At the r²SCAN ΔSCF on r²SCAN+rVV10 geometries level, a surface Rh atom (bonded to 9 Rh, and to O of the adsorbate; 0.1 Å above the adsorbate-free surface's top heavy atom; one of 2 alike) beside the adsorbed product of the step OMe* → H2C=O* + H* (earlier: OMe is adsorbed alone) on adsorbate-free Rh (111) facet (coverage 1.01 per nm²) (remark: the product may have lower forms) shows a Rh 3d5/2 binding energy (referenced to the Fermi level, calibrated to one measured line) of 307.03 eV, a Rh 3d5/2 core-level shift with respect to the substrate line of -0.19 eV, an initial-state term of ΔEB(Rh 3d5/2) relative to the substrate line of -0.27 eV and a final-state term of ΔEB(Rh 3d5/2) relative to the substrate peak of 0.08 eV.